| Compound | Space group | Method | Result |
|---|---|---|---|
| Al2Pt5Sr | Immm, No. 71 | DFT-r2SCAN | product of resistivity and electron mean free path along the least favourable axis 25.8 ×10⁻¹⁶ Ω m² |
| Ga2Ni3La | P6/mmm, No. 191 | DFT-r2SCAN | Re εr at 633 nm wavelength -3.5; imaginary part of the dielectric constant at a wavelength of 633 nm 12 |
| Cu2CoGa | P4/mmm | r2SCAN + SOC | orbital moment per Co atom (M ∥ c) 0.062 μ_B; Co orbital moment for magnetization along the a axis 0.063 μ_B |
| AgRbSeO4 | P63, No. 173 | DFT-HSE06 | computed band gap Eg 3.83 eV |